Simulation summary

diamond cubic Si, Bi_Si–Te_Si complex, charge 0, spin 1/2, about C3v symmetry / DD-PBE0 on HSE06 geometries (remark: probably depends on the cell's size) / sum of Bi atomic spin populations: 0.01 electrons / sum of Si atomic spin populations: 0.96 electrons / sum of Te atomic spin populations: 0.03 electrons
[Ce(CO3)(H2O)7]+ (solvent: water), capped square antiprismatic, doublet, ligand bound by 2 O; ligand, in any protonation state: carbonate / B3LYP-D4/C-PCM with no outer waters / shortest Ce–O bond distance to the ligand: 2.428 angstrom / longest Ce–O_L distance: 2.459 angstrom / shortest Ce–OH2 bond length: 2.616 angstrom / d_max(Ce–OH2): 2.669 angstrom
quartz (SiO2) (P3_221), Re_Si defect, charge +1, spin 1, about C2 symmetry, nucleus: O with 1 Si at 1.66 Å and 1 Re at 1.82 Å, 1.82 Å from the atom with the most spin, mean of 2 alike / PBEsol on HSE06 geometries / isotropic hyperfine interaction with the oxygen-17 nucleus: -1.81 MHz / ¹⁷O dipolar hyperfine coupling T (A∥ = a_iso + 2T): 5.20 MHz / ¹⁷O NQCC: -4.47 MHz / spin-up minus spin-down electron count in the atom's Voronoi cell: 0.142 electrons
amorphous WO3, reaction W-O + H2O → W-OH + H-O of one molecule with one W-O bond, at one 1.76 Å bond picked for a low transition state, with the attacked W bonded to 5 O, and the leaving O to 2 W at an angle of 126° to the bond / PBE0-D3(BJ) on r2SCAN+rVV10 geometries (remark: barely checked against measurements; a learned potential made the glass; other bonds change too; its cells are open ones, with large voids; probably about 0.2 eV too low, to judge by coupled cluster on molecules; the search is unsure in glasses with a metal) / TS energy (relative to the isolated molecule and bare glass): -0.06 eV / reaction barrier measured from the molecule's most stable state beside the bond: 0.37 eV